First-principles data

CH₂NCH adsorbed on the Ir(111) surface / rev-vdW-DF2 / minimum adsorbate–surface C–Ir distance 2.08 Å / minimum adsorbate–surface N–Ir distance 2.05 Å / maximum C-H bond length within the adsorbate 1.10 Å / maximum C-N bond length within the adsorbate 1.42 Å